First-principles data

Within DFT (LDA), tetragonal TiNbWAl in P4mm (remark: doubtful: it includes the strain energy of another functional's geometry) is found to have a formation energy from the elements of -0.22 eV per atom.
trigonal HfTa3Nb2C6 in P3m1 was studied in revTPSS, where its formation energy from the elements equals -0.77 eV per atom.
orthorhombic Cd3HgS3Se in Amm2 was studied in hybrid DFT (HSE06), where its formation energy from the elements equals -0.64 eV per atom.
tetragonal BaPdSiGe2 in I4mm was studied in DFT-PBEsol, where its formation energy from the elements equals -0.62 eV per atom.